DFT results

Si-on-Ni substitutional defect at a CsCl-type NiAl Σ5 (210)[001] symmetric tilt CSL boundary, solute coverage 1.36 atoms/nm²
functional: PBEsol + Landauer transport
remark: the same calculation in r2SCAN missed its lab check on pure metals' clean boundaries; may not be converged
segregation-induced change in GB specific resistance: 0.069 fΩ m²
RA product: 0.852 fΩ m²
⟨R⟩, average electron reflection probability: 46.5 %
specific Landauer conductance (per unit area): 0.5464 ×10¹⁵ S/m²

ruthenium at the symmetric [1-10] tilt boundary Σ3 (112) of fcc copper, sitting substitutionally on Cu positions, solute excess counted as 6.39 solute atoms per nm²
functional: PBEsol + Landauer transport
remark: the same calculation in r2SCAN missed its lab check on pure metals' clean boundaries; may not be converged
segregation-induced change in GB specific resistance: 0.375 fΩ m²
RA product: 0.479 fΩ m²
⟨R⟩, average electron reflection probability: 35.1 %
specific Landauer conductance (per unit area): 0.7329 ×10¹⁵ S/m²